DFT results

When tetragonal Sc$_5$Pt$_4$Ga [P4/mmm] is calculated with vdW-DF (remark: doubtful: it includes the strain energy of another functional's geometry), the formation energy is -1.2 eV/atom.
When monoclinic Zn$_3$Hg$_5$Se$_4$Te$_4$ [Cm] (P1-type order, 50% pairs of dissimilar atoms) is calculated with r2SCAN, the formation energy is -0.4 eV/atom.
We ran rev-vdW-DF2 on monoclinic CuV$_2$S$_6$ [C2/m] and found that its formation energy is -0.6 eV/atom.
When rhombohedral Mg$_4$Hg$_3$S$_6$Se [R3m] is calculated with SCAN (remark: doubtful: it includes the strain energy of another functional's geometry), the formation energy is -1.0 eV/atom.
We ran mBEEF on tetragonal V$_5$Sb$_4$ [I4/m] (remark: doubtful: it includes the strain energy of another functional's geometry) and found that its formation energy is -0.2 eV/atom.
We ran r2SCAN on rhombohedral Al$_2$Ga$_2$BP$_5$ [R3m] (R3m-type order, 29% pairs of dissimilar atoms) and found that its formation energy is -0.4 eV/atom.
When Rb3CrO4 [I-42m] is calculated with WC (remark: doubtful: it includes the strain energy of another functional's geometry), the formation energy is -2.0 eV/atom.
When GdSiO [R-3m] is calculated with r2SCAN, the formation energy is -2.3 eV/atom.
When Ti6Ge2Si [P-62m] is calculated with r2SCAN, the formation energy is -0.7 eV/atom.
When trigonal RbMgCrBr$_6$ [P312] is calculated with PET-OMat-S (machine-learned potential), the formation energy is -1.4 eV/atom.
When rhombohedral AsNi$_2$GaO$_6$ [R3] is calculated with PBEsol, the formation energy is -1.2 eV/atom.
We ran r2SCAN on monoclinic AgAuI$_4$ [C2/m] (remark: doubtful: it includes the strain energy of another functional's geometry) and found that its formation energy is -0.3 eV/atom.
When orthorhombic CaPbSn$_2$O$_6$ [Pmm2] is calculated with r2SCAN, the formation energy is -2.0 eV/atom.
When orthorhombic Ti$_3$Pd$_4$Si$_4$ [Immm] is calculated with OFR2 (remark: doubtful: it includes the strain energy of another functional's geometry), the formation energy is -0.7 eV/atom.
We ran PBEsol on orthorhombic Cd$_5$S$_3$Te$_2$ [Imm2] and found that its formation energy is -0.5 eV/atom.
We ran PBEsol on tetragonal Sc$_3$Cu$_2$Hg [P4/mmm] and found that its formation energy is -0.4 eV/atom.
When tetragonal NiAuCuIn [P4$_2$22] is calculated with HSE06 (remark: doubtful: it includes the strain energy of another functional's geometry), the formation energy is -0.1 eV/atom.
We ran r2SCAN on In4AlAsSb4 [R3m] and found that its formation energy is -0.3 eV/atom.
We ran rev-vdW-DF2 on rhombohedral Zn$_3$S$_2$Se [R3m] (remark: doubtful: it includes the strain energy of another functional's geometry) and found that its formation energy is -0.8 eV/atom.
We ran PBEsol on monoclinic Ni$_2$V$_2$O$_7$ [C2/c] (remark: not the ground state) and found that its formation energy is -1.7 eV/atom.
We ran PBEsol on orthorhombic In$_3$GaAs$_2$Sb$_2$ [Amm2] and found that its formation energy is -0.1 eV/atom.
We ran LDA on tetragonal Ir$_2$GeB$_2$ [I4/mmm] (remark: doubtful: it includes the strain energy of another functional's geometry) and found that its formation energy is -0.1 eV/atom.
When monoclinic TaSn$_2$S$_3$Te$_2$Se [Cm] is calculated with r²SCAN+rVV10 (remark: doubtful: it includes the strain energy of another functional's geometry), the formation energy is -0.5 eV/atom.
We ran AM05 on Sc2CS [P-4m2] (remark: doubtful: it includes the strain energy of another functional's geometry) and found that its formation energy is -0.9 eV/atom.
We ran TM on hexagonal Mg$_3$RuPd$_2$Sn$_3$ [P-62m] (remark: doubtful: it includes the strain energy of another functional's geometry) and found that its formation energy is -0.5 eV/atom.
When monoclinic BaLaAgSe$_3$ [P2$_1$/m] is calculated with PET-MAD-S 1.6 (machine-learned potential), the formation energy is -1.9 eV/atom.
We ran PBEsol on monoclinic SnTa$_2$Se$_4$ [C2/m] and found that its formation energy is -0.7 eV/atom.
We ran vdW-DF-cx on TaCo3 [P63/mmc] and found that its formation energy is -0.3 eV/atom.
When Sr2YO3 [P-3m1] (P-3m1 order with 17% unlike pairs) is calculated with HSE06 (remark: doubtful: it includes the strain energy of another functional's geometry), the formation energy is -2.8 eV/atom.
When MgCu4Sn-type MgLuNi$_4$ is calculated with mBEEF, the formation energy is -0.4 eV/atom.
When tetragonal Os$_4$Ni$_5$ [I4/mmm] is calculated with PET-OMat-S (machine-learned potential), the formation energy is 0.1 eV/atom.
When trigonal InAlB$_2$P$_4$ [P3m1] is calculated with RPA@r²SCAN, the formation energy is -0.1 eV/atom.